First-principles data

r²SCAN with HSE06 band edges run on Zn2MoO4(TeO3) [P21], Te vacancy, in the growth that favours it most (remark: further charges may be stable) finished: formation energy with Fermi level in mid gap = 4.81 eV
r²SCAN with HSE06 band edges run on WN2 [Fd-3m], V on W's site, in equilibrium with the phases into which the crystal would decompose finished: formation energy with Fermi level in mid gap = 1.93 eV
r²SCAN with HSE06 band edges run on double perovskite Sr2MgUO6, strontium vacancy, under the most favorable growth conditions for the defect finished: formation energy with Fermi level in mid gap = 2.14 eV
r²SCAN with HSE06 band edges run on BaAgSeF [P4/nmm], K on Ba's site, in the growth that favours it most finished: formation energy with Fermi level in mid gap = -0.49 eV